We ran DFT (r2SCAN) on CrN2 (space group P-6m2, #187) and found that its mean Cr on-site force constant is 590 N/m and its mean N on-site force constant is 445 N/m.
When D022 TaPd3 (space group I4/mmm) is calculated with DFT (r2SCAN), the mean Ta on-site force constant is 144 N/m and the mean Pd on-site force constant is 160 N/m.